hexagonal RbAlPH (P63mc), +1.5% biaxial strain in the (0001) plane
functional: r2SCAN
energy difference ΔE with respect to the unstrained lattice: 3.391 meV atom⁻¹
mean in-plane normal stress in the tension-positive convention: 1.622 GPa

triclinic Pt10SnGe (P-1)
functional: MACE-MPA-0 (machine-learned potential)
Voigt–Reuss–Hill shear modulus: 36.16 GPa
polycrystalline Young's modulus (Hill): 102.6 GPa
Poisson's ratio νH in the Hill approximation: 0.419
speed of sound (longitudinal, polycrystalline): 3.742 km s⁻¹
isotropic aggregate VS: 1.398 km s⁻¹
θD from the mean sound velocity: 187.4 K

trigonal V2Fe (P-3m1), at 2.5 GPa
functional: PBEsol
remark: without LO-TO splitting
maximum zone-center phonon frequency (no LO-TO splitting): 322 1/cm

monoclinic Mg3VO4 (P2/c), -2.4% biaxial strain in the (100) plane
functional: r2SCAN
magnetic moment: 0.00 μB per atom

tetragonal O (P42/mnm), at 1.5 GPa
functional: LDA
magnetic moment: 0.99 μB per atom

monoclinic RbAgZnS2 (C2/c)
functional: PET-OMat-S (machine-learned potential)
ΔEf: -0.71 eV atom⁻¹

tetragonal ScCu4ZnAl2 (P4/mmm)
functional: MACE-MPA-0 (machine-learned potential)
remark: without LO-TO splitting
maximum zone-center phonon frequency (no LO-TO splitting): 283 1/cm

hexagonal CsVI3 (P63/mmc)
functional: r2SCAN
remark: not the ground state
magnetic moment: 0.60 μB per atom

monoclinic CdHgZn2Te2Se2 (Cm)
functional: HSE06
mean bond length at the Te site for 4-fold coordination: 2.713 angstrom
mean bond length at the Se site for 4-fold coordination: 2.615 angstrom

tetragonal Ga2MoWO8F2 (P-4m2), -1.6% uniaxial strain along [100]
functional: PET-OMat-S+D3(BJ) (machine-learned potential)
energy difference ΔE with respect to the unstrained lattice: 1.852 meV atom⁻¹
uniaxial stress σ (positive in tension): -2.704 GPa

monoclinic ZrMo2O8 (C2/c)
functional: G0W0+BSE
EB of the lowest-lying direct exciton: 0.921 eV
energy of the lowest optically active exciton: 4.192 eV
refractive index n at 589 nm with electron-hole interaction: 2.293

tetragonal W2Mo2Ge3Si5 (P4mm)
functional: PBEsol
mean density of states in a window of roughly ±0.4 eV centred on EF: 0.172 states/eV per atom
Voigt–Reuss–Hill shear modulus: 177.7 GPa
polycrystalline Young's modulus (Hill): 415.7 GPa
C11: 456.7 GPa
C12: 60.34 GPa
C13: 98.00 GPa